First-principles data

r²SCAN predicts that Y diffusion by exchange with a vacancy in Ru-Al compound Ru2Al3 (I4/mmm, tetragonal) (on Ru's site, paired with a vacancy of Ru) has a magnetic moment of Y in the lowest-energy state of 0 Bohr magnetons, a relaxation volume Ω_rel of the lowest-energy state of 13.3 Å³, a minimum Y-Al distance in the ground state of 2.68 Å and a minimum Y-Ru distance in the ground state of 3.39 Å.